compound & symmetry & case & theory & remark & result \\
\hline
trigonal Sc3NiAl5 & P31m, trigonal & V_Al (q = 0) (9-fold site), 27-site supercell & HISS & - & DOS near E_F (about ±0.4 eV) 0.310 states/eV per atom \\
monoclinic Y4InS2 & P21/m, monoclinic & - & r2SCAN+SOC & - & DOS near E_F (about ±0.4 eV) 0.585 states/eV per atom \\
Pd13Si2 & P-1 & (010) surface, 12.0 Å film & GGA-PBEsol & - & work function φ 4.88 eV \\
AlB2-type NbB2 & P6/mmm & - & PBEsol+DMFT & - & largest persistent d-electron local moment in the paramagnet 0.088 μB; highest instantaneous on-site magnetic moment of the d electrons 1.678 μB \\
tetragonal BaAgSeF & P4/nmm, tetragonal & - & optB88-vdW & - & computed E_g (direct) 1.210 eV \\
tetragonal AgBiF4 & I41md, tetragonal & Pb_Bi, sublattice concentration 1/4 & SCAN+rVV10 & - & total spin magnetic moment of the cell 1 μB; largest single-site spin moment (m_max) 0.335 μB \\
orthorhombic ordered Ta0.5Nb0.5W3 & Cmmm, orthorhombic & - & r2SCAN meta-GGA & - & lattice parameter a 6.392 Å; b 9.034 Å; unit-cell edge length c 4.522 Å \\
rhombohedral IrRh2CoAl4(10-10) slab & R-3m, rhombohedral & slab thickness = 3.6 Å & HSE06 hybrid DFT & doubtful: it includes the strain energy of another functional's geometry & surface energy γ 2.21 J/m² \\
TaMo3S4Te4 & Pm & Sb substituting for Te (site 3 of 4), 1 in 8 & r2SCAN meta-GGA & doubtful: it includes the strain energy of another functional's geometry & substitution energy 1.08 eV \\
tetragonal ScCoPt2 & P4/mmm, tetragonal & - & HISS & - & DOS near E_F (about ±0.4 eV) 0.253 states/eV per atom; near-E_F spin polarization -36.49 %; largest single-site spin moment (m_max) 2.424 μB \\
triclinic CsHIF7 & P-1, triclinic & - & DD-r2SCANH & - & computed maximum bandgap in the neighbourhood of the Fermi energy 9.752 eV; computed electronic gap between occupied and empty levels 9.752 eV \\
tetragonal ordered RbLiSe0.5Te0.5 & P4mm, tetragonal & - & r2SCAN meta-GGA & - & C44 8.21 GPa; Poisson's ratio from the Hill-averaged bulk and shear moduli 0.268; polycrystalline P-wave velocity 3.197 km/s; transverse sound velocity v_t of the polycrystalline aggregate 1.800 km/s; Debye characteristic temperature from elastic data 192.8 K \\
Hg2SiS4 & I-42m & - & r2SCAN meta-GGA & - & computed E_g (direct) 1.726 eV \\
orthorhombic ordered Ga0.4Al0.6As0.6Sb0.4 & Imm2, orthorhombic & - & r2SCAN meta-GGA & - & lattice parameter a 4.155 Å; b 4.159 Å; unit-cell edge length c 29.29 Å \\
tetragonal AgInTe2 & I-42d, tetragonal & Cd_Ag, sublattice concentration 1/8 & GGA-PBEsol & - & computed electronic gap between occupied and empty levels 0.000 eV \\
monoclinic Ga2SSeTe(010) slab & Cc, monoclinic & slab thickness = 6.9 Å & r2SCAN-L & doubtful: it includes the strain energy of another functional's geometry & surface energy γ 0.51 J/m² \\
tetragonal Zn2PAt(110) slab & I-42d, tetragonal & slab thickness = 4.2 Å & HSE06 hybrid DFT & - & avg. NN distance r_NN 2.381 Å; height difference between the highest and lowest nuclei in the film 2.653 Å; minimum interatomic distance 2.254 Å \\
cubic ScNbRuRh & F-43m, cubic & Sc_Rh (q = 0), supercell size: 32 atoms, reference: pure elements & DFT-LDA & doubtful: it includes the strain energy of another functional's geometry & energy of formation 1.21 eV \\
Hf4AuGaN2 & P-6m2 & Fe substituting for Ga, 1 in 4 & SevenNet-0 (machine-learned potential) & - & substitution energy 2.09 eV \\
monoclinic Ga3Al4PAs6 & Cm, monoclinic & Cd_Ga (next to 2 As and 2 P), sublattice concentration 1/6 & r2SCAN meta-GGA & - & lattice parameter a 13.29 Å; b 3.992 Å; unit-cell edge length c 12.09 Å; average distance from the dopant site to its 4 nearest neighbors 2.582 Å; ΔV/V (per-atom volumes) 1.508 % \\
monoclinic Ba8Au2P(001) slab & C2/m, monoclinic & slab thickness = 14.8 Å & r2SCAN+D3(BJ)-ATM & doubtful: it includes the strain energy of another functional's geometry & surface energy γ 0.39 J/m² \\
orthorhombic ordered GaAs0.5Sb0.5 & Pmn21, orthorhombic & - & r2SCAN meta-GGA & - & lattice parameter a 4.174 Å; b 16.69 Å; unit-cell edge length c 5.896 Å \\
orthorhombic Ta3W2C5(001) slab & Immm, orthorhombic & slab thickness = 15.5 Å & r2SCAN meta-GGA & - & work function φ 4.51 eV \\
orthorhombic NaO(010) slab & Immm, orthorhombic & slab thickness = 9.7 Å & HISS & - & computed E_g (direct) 3.860 eV \\
monoclinic GeSb2Se2Te2 & Cm, monoclinic & As_Te (next to 3 Sb), sublattice concentration 1/12 & rVV10 & - & substitution energy 0.28 eV \\
BSe & - & Si substituting for B in a sheet, 1 in 32 & r2SCAN meta-GGA & - & lattice parameter a 3.278 Å; thickness between the outermost atoms 3.700 Å; d_avg (doped site to nearest atom) 1.945 Å; relative change in area per atom 1.013 % \\
Ca4Ag2ZnGa & R-3m & (11-20) surface, 5.1 Å film & GGA-PBEsol & - & work function φ 2.92 eV \\
trigonal ordered Cs1.5Rb0.5KSb(11-20) slab & P3m1, trigonal & slab thickness = 15.4 Å & GGA-PBEsol & - & surface energy γ 0.24 J/m² \\
Ge2N2O & Cmc21 & - & DD-r2SCANH & - & computed maximum bandgap in the neighbourhood of the Fermi energy 5.571 eV; computed electronic gap between occupied and empty levels 5.571 eV \\
orthorhombic Mg5ZnGeO8 & Immm, orthorhombic & - & MACE-MPA-0 (machine-learned potential) & - & transverse sound velocity v_t of the polycrystalline aggregate 4.512 km/s; Debye characteristic temperature from elastic data 684.2 K \\
tetragonal Y2ZrPd9 & P4/mmm, tetragonal & In_Pd (site 4 of 4), sublattice concentration 1/18 & r2SCAN+D3(BJ)-ATM+SOC & - & DOS near E_F (about ±0.4 eV) 0.185 states/eV per atom \\
orthorhombic TaW3Mo4(100) slab & Immm, orthorhombic & slab thickness = 7.9 Å & r2SCAN meta-GGA & - & work function φ 4.15 eV \\